DFT results

At the r2SCAN+rVV10 level, isolated V atom on substrate-free single-layer h-BN with a 21.8° misorientation tilt boundary of pentagons and heptagons having homonuclear B-B bonds (adsorbed state reached from the upper face, periodic substrate layer of 96 atoms) (remark: the cell has a second, opposite boundary) shows a highest occupied eigenvalue aligned to the electrostatic vacuum potential on the atom's side of -3.59 eV and an absolute LUMO level on the vacuum scale, atom side of -2.38 eV.
At the HSE06+rVV10 on r2SCAN+rVV10 geometries level, free-standing monolayer 1H-WSe2 with one W vacancy (in a periodic sheet of 80 atoms) shows a highest filled level relative to the vacuum (upper face) of -5.41 eV and a lowest empty level relative to the vacuum (upper face) of -4.64 eV.
At the r2SCAN+rVV10 level, K adatom on freestanding 1T-PtSe2 (monolayer) with an isolated Pt vacancy (adsorbed state reached from the upper face, periodic substrate layer of 47 atoms) shows a highest occupied eigenvalue aligned to the electrostatic vacuum potential on the atom's side of -4.08 eV and an absolute LUMO level on the vacuum scale, atom side of -3.78 eV.
At the HSE06+rVV10 on r2SCAN+rVV10 geometries level, one W atom on free-standing monolayer 1H-WS2 with a vacancy of one W and all its six S neighbours (adsorption site, 74-atom periodic sheet) shows a highest occupied eigenvalue aligned to the electrostatic vacuum potential on the atom's side of -5.89 eV and an absolute LUMO level on the vacuum scale, atom side of -5.22 eV.
At the r2SCAN+rVV10 level, one K atom on defect-free freestanding single-layer 1H-WS2 (adsorption site, 81-atom periodic sheet) (remark: the spin state depends on the k-mesh) shows a highest occupied eigenvalue aligned to the electrostatic vacuum potential on the atom's side of -2.94 eV and an absolute LUMO level on the vacuum scale, atom side of -2.88 eV.
According to HSE06+rVV10 on r2SCAN+rVV10 geometries, Fe single atom on free-standing 1H-phase MoS2 monolayer with one Re dopant occupying one Mo site (adsorption site, 81-atom periodic sheet) has a highest occupied eigenvalue aligned to the electrostatic vacuum potential on the atom's side of -5.07 eV and an absolute LUMO level on the vacuum scale, atom side of -4.06 eV.
At the r2SCAN+rVV10 level, one K atom on free-standing monolayer 1H-MoS2 with one Mo vacancy (where it lands, in a periodic sheet of 80 atoms) shows a highest occupied eigenvalue aligned to the electrostatic vacuum potential on the atom's side of -4.72 eV and an absolute LUMO level on the vacuum scale, atom side of -4.42 eV.
At the HSE06+rVV10 on r2SCAN+rVV10 geometries level, one Bi atom on free-standing pristine monolayer 1H-WS2 (where it lands, in a periodic sheet of 81 atoms) shows a highest occupied eigenvalue aligned to the electrostatic vacuum potential on the atom's side of -5.50 eV and an absolute LUMO level on the vacuum scale, atom side of -3.79 eV.
According to HSE06+rVV10 on r2SCAN+rVV10 geometries, one bismuth atom on a suspended hexagonal BN single layer with one nitrogen monovacancy (adsorbed state reached from the upper face, periodic substrate layer of 71 atoms) has a highest occupied eigenvalue aligned to the electrostatic vacuum potential on the atom's side of -5.80 eV and an absolute LUMO level on the vacuum scale, atom side of -1.86 eV.
At the HSE06+rVV10 on r2SCAN+rVV10 geometries level, one Cs atom on a free-standing trigonal-prismatic (1H) MoS2 monolayer with two adjacent S top-bottom pairs missing (adsorption site, 77-atom periodic sheet) shows a highest occupied eigenvalue aligned to the electrostatic vacuum potential on the atom's side of -5.08 eV and an absolute LUMO level on the vacuum scale, atom side of -3.89 eV.
According to r2SCAN+rVV10, one Rh atom on free-standing monolayer 1T-ZrS2 with one S vacancy in the upper face (where it lands from above, in a periodic sheet of 47 atoms) has a highest occupied eigenvalue aligned to the electrostatic vacuum potential on the atom's side of -5.64 eV and an absolute LUMO level on the vacuum scale, atom side of -5.21 eV.
According to r2SCAN+rVV10, one nickel atom on an unsupported 1H-WSe2 monolayer with a pair of selenium vacancies stacked directly above one another in the two faces (adsorption site, 79-atom periodic sheet) has a highest occupied eigenvalue aligned to the electrostatic vacuum potential on the atom's side of -5.26 eV and an absolute LUMO level on the vacuum scale, atom side of -3.94 eV.